First-principles data

With r²SCAN+rVV10, we obtain for SiH2(NMe2)2 adsorbed on fluorinated monoclinic HfO2(-111), with 18.3 F per nm² (non-dissociative adsorption, θ = 0.76 nm⁻²) (remark: the surface is metastable, as it has a lower form; a bond of the surface opens) a deformation energy of the surface of 1.43 eV, a deformation energy of the adsorbate of 0.50 eV, an interaction energy of the deformed adsorbate and surface of -3.25 eV and a nonlocal dispersion term of the adsorption energy of -0.37 eV.

With LAK with a full core hole on r²SCAN geometries, we obtain for an O atom (of a hydroxyl; neighbours Zn at 2.09 Å (which has 4 O), In at 2.18 Å (5 O), In at 2.23 Å (5 O); H at 1.027 Å; 1.03 Å from the defect) at interstitial H (charge +1; as a hydroxyl; nearest metals In at 2.4 Å, In at 2.6 Å, Zn at 2.8 Å, Zn at 2.8 Å and Ga at 2.8 Å) in a-InGaZnO4 cooled at a rate of 270 × 10¹² K/s (1 eV broadening, energies calibrated against the measured ZnO peak) (remark: not checked against measurements; a learned potential made the glass) a peak cross-section of the O K-edge absorption (1st of 4 peaks) of 0.68 Mb, a peak cross-section of the O K-edge absorption (2nd of 4 peaks) of 0.69 Mb, a peak cross-section of the O K-edge absorption (3rd of 4 peaks) of 1.02 Mb and a peak cross-section of the O K-edge absorption (4th of 4 peaks) of 0.42 Mb.

With r²SCAN+rVV10, we obtain for RuO4 adsorbed on α-cristobalite SiO2(101) with 4.9 Si-CH3 per nm² (coverage 0.61 per nm², intact) (remark: at best metastable, as a reacted form is lower in r2SCAN+rVV10) a shortest nonbonded distance from adsorbate Ru to surface H of 3.17 Å and a largest change in Ru-O bond length on adsorption of 0.002 Å.

Calculations on the reaction Ru(CH2CHCHCH2)(PhEt)* → Ru(CH2CHCHCH2)* + PhEt* on Ru(0001) (PhEt: ethylbenzene) with r²SCAN+rVV10//rev-vdW-DF2 (remark: the same calculation in rev-vdW-DF2 missed its lab check) yield an activation barrier from the adsorbed reactant of 0.10 eV and an energy of the transition state relative to the gas-phase reactant of -3.81 eV.

With transition-state theory on r²SCAN+rVV10, we obtain for the reaction Si-H* + AlCl3 → Si-AlCl2* + HCl (ligand exchange on a hydrogen-ended surface) on Si(111) with all top-layer Si atoms singly H-terminated (1.15 nm² surface cell) (remark: not checked against measurements) a log10 of the rate constant of crossing the barrier in s⁻¹ (from the adsorbed state, 300 °C) of -0.2 and a log10 of the rate constant of crossing the barrier in s⁻¹ (from the adsorbed state, 400 °C) of 1.7.

Calculations on an O atom (in C5O5W; bonded to C, and to 2 Mo of the surface) of the adsorbed product of the step W(CO)6 → W(CO)5* + CO* on pristine molybdenum (110) substrate (adsorbed at an areal density of 0.89/nm²) with RPBE ΔSCF on r²SCAN+rVV10 geometries (remark: its lab check passed, but had no case like this; the product may have lower forms) yield a core-level O 1s binding energy (from the Fermi level, calibrated to one measured line) of 531.30 eV.